{"formula": "lanthanum rhodium hydride (LaRhH3)", "sg": "P21/m", "xc": "r2SCAN", "net spin moment [μB/atom]": 0.00}
{"formula": "perovskite CsCaH3", "sg": "Pm-3m", "xc": "r2SCAN", "net spin moment [μB/atom]": 0.00}
{"formula": "calcium rhodium antimonide (Ca2Rh3Sb)", "sg": "R-3m", "xc": "r2SCAN", "net spin moment [μB/atom]": 0.00}
{"formula": "lithium nitride (LiN)", "sg": "Immm", "xc": "r2SCAN+rVV10", "remark": "the magnetic order is undecided", "net spin moment [μB/atom]": 0.12}
{"formula": "potassium tin fluoride (KSnF3)", "sg": "Pnma", "xc": "r2SCAN+rVV10", "net spin moment [μB/atom]": 0.00}
{"formula": "Sr2LaAlO5", "sg": "Ima2", "xc": "r2SCAN", "net spin moment [μB/atom]": 0.00}
{"formula": "barium ruthenium hydride (Ba2RuH6)", "sg": "Fm-3m", "xc": "r2SCAN", "net spin moment [μB/atom]": 0.00}
{"formula": "sodium mercury tin sulfide (Na2HgSnS4)", "sg": "Pc", "xc": "r2SCAN+rVV10", "net spin moment [μB/atom]": 0.00}
{"formula": "Na2B2O5", "sg": "C2", "xc": "r2SCAN+rVV10", "net spin moment [μB/atom]": 0.00}
{"formula": "NaLi4LuSi2O8", "sg": "Pbcm", "xc": "r2SCAN", "net spin moment [μB/atom]": 0.00}
{"formula": "Li2ZrMoO6", "sg": "R3", "xc": "HSE06", "net spin moment [μB/atom]": 0.00}
{"formula": "Ba2HfTe2Se2", "sg": "Pnma", "xc": "r2SCAN+rVV10", "net spin moment [μB/atom]": 0.00}
{"formula": "rubidium copper sulfide (RbCu4S3)", "sg": "P4/mmm", "xc": "r2SCAN", "net spin moment [μB/atom]": 0.00}
{"formula": "Ga3PTe3", "sg": "Pc", "xc": "r2SCAN+rVV10", "net spin moment [μB/atom]": 0.00}
{"formula": "scandium hafnium titanium nitride (Sc2Hf3Ti7N12)", "sg": "Cmmm", "xc": "r2SCAN", "net spin moment [μB/atom]": 0.00}
{"formula": "SiP2OF2", "sg": "P-1", "xc": "r2SCAN+rVV10", "net spin moment [μB/atom]": 0.00}
{"formula": "Na2Ag2Br3Cl", "sg": "P4/mmm", "xc": "PBEsol", "net spin moment [μB/atom]": 0.00}
{"formula": "Li4SnSb3", "sg": "P4/mmm", "xc": "r2SCAN+rVV10", "net spin moment [μB/atom]": 0.00}
{"formula": "LiSn2As3O12", "sg": "Cmm2", "xc": "r2SCAN+rVV10", "net spin moment [μB/atom]": 0.00}
{"formula": "lithium yttrium zinc nitride (LiYZnN2)", "sg": "P3m1", "xc": "r2SCAN", "net spin moment [μB/atom]": 0.00}
{"formula": "tantalum cobalt silicide (Ta2CoSi2)", "sg": "Immm", "xc": "PBE", "net spin moment [μB/atom]": 0.00}
{"formula": "LiSrHS", "sg": "P4/nmm", "xc": "r2SCAN", "net spin moment [μB/atom]": 0.00}
{"formula": "RhIrGa2 intermetallic", "sg": "Fm-3m", "xc": "PBEsol", "net spin moment [μB/atom]": 0.00}
{"formula": "Ba2TaSbO6", "sg": "R3", "xc": "r2SCAN", "net spin moment [μB/atom]": 0.00}